Task: estimate the DFT (PBEsol) result for Pd3Al (P6_3/mmc).
Answer: bulk modulus 190 GPa

Task: estimate the PET-OMat-S (machine-learned potential) result for Cd5S3Te2 (Imm2).
Answer: bulk modulus 44 GPa

Q: What does MACE-MPA-0 (machine-learned potential) give for Pb2Hg2SeTe3 (Cm)?
A: The bulk modulus is 32 GPa.

Task: estimate the DFT (r2SCAN) result for YSc2Ge4 (Immm) (on the lattice of YSc2Si4).
Answer: bulk modulus 122 GPa

Q: What does DFT (PBEsol) give for AgLiWO4 (I-4) (fixed NaLiWO4 cell)?
A: The bulk modulus is 35 GPa.

Task: estimate the DFT (PBEsol) result for Mg5SSe4 (Immm).
Answer: bulk modulus 68 GPa

Q: What does DFT (r2SCAN) give for LuPd4 (I4/m)?
A: The bulk modulus is 151 GPa.

Q: What does DFT (PBEsol) give for Cd3HfRh8 (P3m1)?
A: The bulk modulus is 201 GPa.